Calculated properties

Formula & System & Theory & Remark & Result \\
\hline
octafluorocyclobutane adsorbed on bare Si(100), with buckled dimers (p(2×2)) & coverage 0.85 per nm², intact & r2SCAN+rVV10 & at best metastable, as a reacted form is lower in r2SCAN+rVV10 & distortion energy of the surface on adsorption 0.00 eV; energy cost of distorting the adsorbate from its free geometry to its adsorbed geometry 0.00 eV; adsorbate-slab interaction energy, excluding deformation energies -0.39 eV; E$_{ads}$,nl (nonlocal dispersion part of the adsorption energy) -0.29 eV \\
a-Al$_{2}$O$_{3}$ slab with 7.2 surface OH per nm² & reaction Ru(tmm)(CO)3 → Ru(tmm)(CO)2* + CO (Ru(tmm)(CO)3 = tricarbonyl(trimethylenemethane)ruthenium) at a full inhibitor layer of acetylacetone (enol) (bound by Hacac + OH* → C5H7O2* + H2O; 3.6 per nm²), less one molecule per cell,, 1.11 nm² cell, gas at 10 Pa & transition-state theory on optB88-vdW//r2SCAN+rVV10 & not checked against measurements; an unconfirmed saddle; one patch of a glass that a learned potential made; the slab has a lower form; with estimated vibrations & lg(k/s⁻¹) for the reaction starting from the adsorbed state, 250 °C -6.4 \\